First-principles data

ZnAlAsSe [R3m], Co on Al's site by r2SCAN, against HSE06's band edges → donor transition level below the conduction band minimum 2.21 eV, acceptor level position above Ev 0.76 eV, trap depth of the deepest defect level, relative to the nearest band edge 0.76 eV
Ti2SnO6 [P-31m, No. 162], antimony substituting for tin (SbSn) by r2SCAN, against HSE06's band edges → donor transition level below the conduction band minimum 0.44 eV, acceptor level position above Ev 3.03 eV, trap depth of the deepest defect level, relative to the nearest band edge 0.44 eV
Bi24V2O41 [P222, No. 16], lead substituting for bismuth (Pb_Bi) by r2SCAN, against HSE06's band edges → donor transition level below the conduction band minimum 1.75 eV, trap depth of the deepest defect level, relative to the nearest band edge 1.05 eV, acceptor level position above Ev 1.05 eV, classical carrier capture barrier ΔEb 0.30 eV, acceptor PL peak energy 1.07 eV
Sm3Cu3Sb4 [I-43d, No. 220], chlorine interstitial defect (Cl_i) by a hydrogen-like model (on r2SCAN's band mass) (remark: a hydrogen-like estimate; 4f levels left out) → donor transition level below the conduction band minimum 0.00 eV, trap depth of the deepest defect level, relative to the nearest band edge 0.00 eV
ZnGaAlO4 [Imma, No. 74], nitrogen substituting for oxygen (NO) by r2SCAN, against HSE06's band edges → donor transition level below the conduction band minimum 3.77 eV, depth of the deepest energy level introduced by nitrogen 2.17 eV, acceptor level position above Ev 2.17 eV
LaAl3O6 [C2/c], interstitial Ni by r2SCAN, against HSE06's band edges → donor transition level below the conduction band minimum 1.69 eV, trap depth of the deepest defect level, relative to the nearest band edge 2.33 eV
ordered CdSn0.5Si0.5P2 [I-4, No. 82], chromium substituting for silicon (CrSi) by r2SCAN, against HSE06's band edges → donor transition level below the conduction band minimum 1.82 eV, acceptor level position above Ev 1.25 eV, trap depth of the deepest defect level, relative to the nearest band edge 0.70 eV, defect PL peak position 1.04 eV, classical carrier capture barrier ΔEb 1.31 eV
GeAs4Se7 [P-3m1, No. 164], iron substituting for germanium (FeGe) by r2SCAN+rVV10, against HSE06's band edges → donor transition level below the conduction band minimum 0.34 eV, trap depth of the deepest defect level, relative to the nearest band edge 0.34 eV
BaCa2O3 [P-3m1, No. 164], nitrogen substituting for oxygen (NO) by r2SCAN, against HSE06's band edges → donor transition level below the conduction band minimum 2.66 eV, acceptor level position above Ev 2.27 eV, trap depth of the deepest defect level, relative to the nearest band edge 1.60 eV
ordered Mg0.25Cd0.75Te [P-43m, No. 215], aluminum interstitial defect (Al_i) by a hydrogen-like model (on r2SCAN+rVV10's band mass) (remark: a hydrogen-like estimate) → donor transition level below the conduction band minimum 0.02 eV
wurtz-stannite Cu2HgSiS4, platinum substituting for copper (PtCu) by r2SCAN, against HSE06's band edges → donor transition level below the conduction band minimum 1.03 eV, acceptor level position above Ev 0.82 eV, trap depth of the deepest defect level, relative to the nearest band edge 0.81 eV
BeCN2 [I-4m2, No. 119], magnesium interstitial defect (Mg_i) by r2SCAN, against HSE06's band edges → donor transition level below the conduction band minimum 3.48 eV, acceptor level position above Ev 4.04 eV, trap depth of the deepest defect level, relative to the nearest band edge 1.52 eV
monoclinic ZrO2 [P21/c], Sr on Zr's site by r2SCAN, against HSE06's band edges → donor transition level below the conduction band minimum 4.79 eV, trap depth of the deepest defect level, relative to the nearest band edge 1.28 eV
β-silicon triboride, arsenic interstitial defect (As_i) by r2SCAN, against HSE06's band edges → donor transition level below the conduction band minimum 0.53 eV, acceptor level position above Ev 1.65 eV, trap depth of the deepest defect level, relative to the nearest band edge 1.07 eV
Ba6Ge2O [P21/c, No. 14], bromine interstitial defect (Br_i) by a hydrogen-like model (on r2SCAN's band mass) (remark: a hydrogen-like estimate) → donor transition level below the conduction band minimum 0.01 eV, trap depth of the deepest defect level, relative to the nearest band edge 0.01 eV
realgar (tetraarsenic tetrasulfide), silicon substituting for arsenic (SiAs) by r2SCAN+rVV10, against HSE06's band edges → donor transition level below the conduction band minimum 1.38 eV, acceptor level position above Ev 1.78 eV, trap depth of the deepest defect level, relative to the nearest band edge 1.16 eV